Task: estimate the binary-encounter-Bethe (BEB) theory on Hartree-Fock orbitals with an ωB97M-V threshold result for gaseous InMe2(hfac) (name: (hexafluoroacetylacetonato)dimethylindium) (remark: this method missed its lab check).
Answer: peak total electron-impact ionization cross section 24.0 Å²

Task: estimate the binary-encounter-Bethe (BEB) theory on G0W0 levels//ωB97X-D3(BJ) result for gaseous Ga(vinyl)2 (name: divinylgallium) (remark: this method missed its lab check).
Answer: peak total electron-impact ionization cross section 14.0 Å²